Simulation summary

At the r²SCAN+rVV10 level, Mo2 Ni1 Ru3(11-20) [P3m1] (8.1 Å thick) shows a surface energy of 3.2 J/m2.

At the r²SCAN level, Ba substituting for Rb in Rb2NiF5 [P4/mmm] (1 in 8) shows a lattice constant a of 5.955 Å, a lattice constant c of 4.003 Å, a mean distance from the doped site to its 10 nearest neighbours of 2.793 Å and a change in volume per atom of -1.477 %.

At the sX-LDA level, As4 Ga4 In1 P1 [Imm2] shows a computed smallest direct gap of 0.929 eV.

According to r²SCAN, Cr1 F6 Mg1 [R-3] (remark: doubtful) has a computed widest gap near the Fermi level of 1.696 eV.

At the PET-OMat-S (machine-learned potential) level, Nb incorporated on the Ta sublattice (Nb_Ta) in Ir2 Si2 Ta1 Zr1 [P21/m] (1 in every 4 substituted) shows a substitution energy of -0.1 eV.

According to HSE06, a neutral native Rb interstitial (Rb_i) in Mg4 Rb1 Sb3 [P4/mmm] (32-atom supercell, elemental reference states) (remark: doubtful: it includes the strain energy of another functional's geometry) has a formation energy of 1.3 eV.

At the PBEsol level, Br incorporated on the S sublattice (Br_S) (8-fold site) in Hg1 Rb6 S4 [P63mc] (1 in every 16 substituted) shows a substitution energy of -0.3 eV.

According to rVV10, a neutral I-on-Br antisite (site 2 of 3) in Zr2IBr5 [Amm2] (32-atom cell) has a density of states within about 0.4 eV of the Fermi level of 0.630 states/eV per atom.

At the HSE06 level, Ga1 N1 O1 Zn1 [Pmc21] shows a computed widest gap near the Fermi level of 2.650 eV and a computed gap between filled and empty levels of 2.650 eV.

According to HSE06, Al1 Fe1 Ir1 Nb1 [F-43m] has a computed band gap of 0.0 eV.

According to r²SCAN, Mo substituting for Ge (6-fold site) in Ge3N4 [I41/amd] (1 in 12) has a lattice constant a of 5.845 Å, a lattice constant c of 8.283 Å, a mean distance from the doped site to its 6 nearest neighbours of 2.073 Å and a change in volume per atom of 2.078 %.

According to r²SCAN, Cr1 P2 Ru1 [Pmc21] has a computed band gap of 0.0 eV.

According to LDA, B1 Hf2 N1 [Cmcm] has a density of states within about 0.4 eV of the Fermi level of 0.293 states/eV per atom.

According to r²SCAN+SOC, a neutral Nb vacancy in ZnNbF6 [R-3] (32-atom cell, from the pure elements) (remark: doubtful: it includes the strain energy of another functional's geometry) has a formation energy of 7.8 eV.

According to r²SCAN, a neutral Pd-on-Zn antisite (Pd_Zn) (4-fold site) in Pd2 Sr2 Zn3 [C2/m] (supercell of 28 atoms) has a mean outward shift of the defect site's first shell of neighbours of 0.143 Å and a largest shift of a host atom of 0.144 Å.

According to rVV10, a neutral In vacancy (next to 1 Ga, 1 S and 2 Se) in In3GaSe2S2 [Cm] (24-atom cell) has a computed widest gap near the Fermi level of 0.824 eV and a computed gap between filled and empty levels of 0.000 eV.

According to SOGGA11, Hf substituting for Sc in Sc2PdAu [P4/mmm] (1 in 16) has a density of states within about 0.4 eV of the Fermi level of 0.721 states/eV per atom.

At the HSE06 level, ramsdellite titania(100) [Pnma] (18.8 Å thick) shows an ionization energy of 9.1 eV. In the lab, TiO2 (phase not stated) shows an ionisation energy of 7.3 eV.

At the PBEsol level, Cr3 N1(11-20) [P6322] (9.2 Å thick) shows a density of states within about 0.2 eV of the Fermi level of 1.036 states/eV per atom.

At the PBEsol level, SiGe17C2 [Cm] (middle pair) shows a density of states within about 0.4 eV of the Fermi level of 0.134 states/eV per atom and an interaction energy of the pair (negative for attraction) of 0.221 eV.

According to HSE06, a (001) slab of Cu5 Pt6 Sb1 (thickness ≈ 12 Å, indices referred to the ordered cell) has a density of states within about 0.2 eV of the Fermi level of 0.279 states/eV per atom.

At the HSE06 level, Zr3Se2 [Fmmm] shows a volume of 22 Å³/atom.

At the RS-DDH level, Ba2LaTaO6 [R-3] shows a computed widest gap near the Fermi level of 5.777 eV and a computed gap between filled and empty levels of 5.777 eV.

According to HSE06, Mg4IrZn [I4/mcm] has a density of states within about 0.4 eV of the Fermi level of 0.353 states/eV per atom.